When the etch step (*N)2(*NH)SiH + HCl(g) → (*N)(*NH)SiHCl + *NH (HCl breaking the Si-N back bond (to *N)) on (0001) β-Si3N4 bearing 6.0 Si-H bonds and 6.0 NH groups per nm² (cell area 1.50 nm²) is calculated with r2SCAN+rVV10 (remark: not checked against measurements), the reactant adsorption energy (negative if bound) is -0.35 eV, the reaction energy from separated reactants to product is 0.82 eV and the ΔE_rxn (separated reactants → product, best site found) is 0.02 eV. We ran r2SCAN+rVV10 on the reaction N2H4(g) + C2H5* → N2H3* + C2H6(g) (exchange with a surface group; the molecule's H atom bonds to the surface group's C atom, and the rest of the molecule stays on the surface) at a surface Al atom on AlN(0001) otherwise covered with H (H on three top atoms in four, a neighbouring Al bears H, 1.00 nm² cell) (remark: not checked against measurements; the surface rearranged as it relaxed) and found that its reactant adsorption energy (negative if bound) is -2.60 eV, its overall reaction energy ΔE (isolated reactants → isolated products) is -2.51 eV, its pre-desorption reaction energy E_rxn (vs. separated reactants) is -3.17 eV and its desorption energy E_des of the gaseous product is 0.67 eV.